Calculated properties

According to PBEsol, with HSE06's band energies, hexagonal LuHSe (space group P-6m2, No. 187) (carriers: holes) has a mobility of holes along the most favourable axis, computed using full matrix elements of 390 cm²/Vs, a hole mobility perpendicular to the c axis in a tetragonal, trigonal or hexagonal crystal of 390 cm²/Vs, a c-axis hole mobility (tetragonal, trigonal or hexagonal crystal) of 110 cm²/Vs, a weighted hole mobility μ(m*_DOS/m_e)^(3/2) of 51 cm²/Vs, a momentum scattering time of holes of 40 fs and a magnitude of the Seebeck coefficient at a hole concentration of 10¹⁸ cm⁻³ in that model of 320 uV/K.